First-principles data

Calculations on C7H5O2Cl (P21) with r2SCAN+rVV10 yield an electron density of states mass of 6.8 m_e, an effective density of conduction states at 300 K of 4.5e+20 per cm³, a distance to the next conduction band of 0.00 eV, a hole mass of 12 m_e, a hole density of states mass of 17 m_e and an effective density of valence states at 300 K of 1.8e+21 per cm³.
With DFT-r2SCAN, we obtain for HfPd14Zn (No. 123) an interband ε2 (3 eV) of 13 and an interband ε2 (5 eV) of 5.9.
Calculations on Tl2ReO2F4 (No. 12) with r2SCAN+rVV10 yield an electron density of states mass of 19 m_e, an effective density of conduction states at 300 K of 2.1e+21 per cm³, a distance to the next conduction band of its spin of 0.14 eV, a hole mass of 30 m_e, a hole density of states mass of 14 m_e and an effective density of valence states at 300 K of 1.3e+21 per cm³.
With r2SCAN+U, we obtain for copper(II) gallate (No. 141) a net magnetic moment of 0.00 μB per atom.
Calculations on KPuSn2Cl8 (No. 2) with r2SCAN+U yield a site moments (Pu) of 4.73 μB.
With r2SCAN+U, we obtain for Sr2FeNbO6 (P21/c) a mean electron effective mass of 2.80 electron masses.
Calculations on Sr3MgIn (No. 63) with DFT-r2SCAN yield a field gradient Vzz (Mg) of -0.20 ×10²¹ V/m², a field gradient's asymmetry (Mg) of 0.03, a quadrupole coupling size (Mg) of 0.978 MHz, a highest NQR line (Mg) of 0.293 MHz, a field gradient Vzz (In) of 2.31 ×10²¹ V/m² and a field gradient's asymmetry (In) of 0.19.
Calculations on ThCu6 (Pnma) with DFT-r2SCAN yield a states at Fermi level with spin-orbit coupling of 0.43 per eV per atom.
Calculations on Cs3PbPu2O9 (Cm) with r2SCAN shifted to the HSE06 gap yield a theoretical onset above band gap of 0.15 eV, an onset of direct absorption at 10 per μm of 2.82 eV, a direct absorption at 589 nm of 0.00 per μm and an efficiency of an ideal solar cell 0.5 μm thick by direct absorption of 13.1 %.
With r2SCAN+U+rVV10, we obtain for CsLaNiBr6 (P312) an effective density of valence states at 300 K of 5.5e+20 per cm³, a distance to the next valence band of its spin of 0.00 eV and a distance to the valence top of the other spin of 0.14 eV.
Calculations on AgGa11Sn (No. 12) with DFT-r2SCAN yield a permittivity at 633 nm (ε1) of -47 and a permittivity at 633 nm (ε2) of 25.
With DFT-r2SCAN, we obtain for HfRh3B (No. 221) (remark: metallic, and in good metals electrons carry most of the heat) a bulk over shear modulus of 2.19, a longitudinal sound speed of 5.70 km/s, a transverse sound speed of 3.04 km/s, a mean sound speed of 3.40 km/s, a Debye temperature of 422 K and a minimum lattice thermal conductivity of 1.1 W/(m K).
Calculations on scandium sesquitelluride (No. 167) with r2SCAN+rVV10 yield an elastic constant (C11) of 82.3 GPa, an elastic constant (C12) of 33.7 GPa, an elastic constant (C13) of 41.1 GPa, an elastic constant (C33) of 90.0 GPa, an elastic constant (C44) of 34.1 GPa and an elastic constant (C14) of -6.3 GPa.
With DFT-r2SCAN, we obtain for Ti2RhAuAl2 (No. 187) a mean Bader basin volume (Ti) of 10.9 Å³, a mean Bader basin volume (Rh) of 26.5 Å³, a mean Bader basin volume (Au) of 28.4 Å³ and a mean Bader basin volume (Al) of 8.3 Å³.
With DFT-r2SCAN, we obtain for Hf3PSe3 (I4132) a nearest neighbours (Hf–P) of 2.53 Å and a nearest neighbours (Hf–Se) of 2.70 Å.
With DFT-r2SCAN, we obtain for Sc4PdZn2Ga (R-3m) an electrons per atom (filled shells, Ga 4s) of 1.3, a band centre from the Fermi level (filled shells, Ga 4s) of -6.64 eV, an electrons per atom (filled shells, Ga 4p) of 3.0 and a band centre from the Fermi level (filled shells, Ga 4p) of -2.35 eV.